Simulation summary

ZrTa₂Si₆ (C222, No. 21), neutral Zr vacancy, 36-atom cell
functional: vdW-DF
density of states N(E) averaged over approximately EF ± 0.4 eV: 0.293 states/eV per atom

ZnSiSb₂ (R3m, No. 160), Si-site Sn, 1 in 13
functional: DFT (PBEsol)
density of states N(E) averaged over approximately EF ± 0.4 eV: 0.221 states/eV per atom